P6_3/mmc MoSe2(0001) grown on C2/c Y2SiO5(20-1) | r²SCAN+rVV10 with HSE06 band edges | ΔEv (MoSe2 relative to Y2SiO5): 1.80 eV | ΔEc (MoSe2 relative to Y2SiO5): -3.35 eV
Pd(111)/ML MoSSe (Se side down) | r²SCAN+rVV10 | unrelaxed separation energy per unit area: 1.286 J m-2 | equilibrium interlayer distance deq: 2.399 angstrom | work function Φ of the contact: 5.282 eV | sheet-induced vacuum level shift: 0.186 eV